Calculated properties

rev-vdW-DF2 predicts that the reaction IrF* → Ir* + F* on Ir(111) precovered with 3.9 C per nm² (1.03 nm² cell) (remark: the saddle has no imaginary mode on a rigid slab; the layer rearranges into a higher form than its reference, and a lower one may exist; the search may have missed a lower arrangement of the layer) has an Ir-F bond length in the transition state (breaking bond) of 3.26 Å, a Bader charge on the adsorbate in the transition state (net) of -0.38 e and a ZPE correction to Ea,fwd of -0.01 eV.
rev-vdW-DF2 predicts that IrF2* + H* → IrF* + HF* on the Si-terminated IrSi(011) surface (b < a < c) (remark: an earlier saddle may be higher) has an Ir-F bond length in the transition state (breaking bond) of 3.18 Å, a F···H distance in the TS geometry (bond making) of 1.14 Å, a magnitude of the TS imaginary frequency with the slab atoms held fixed of 664 cm⁻¹, a Bader charge on the adsorbate in the transition state (net) of -1.22 e and a ZPE correction to Ea,fwd of -0.06 eV.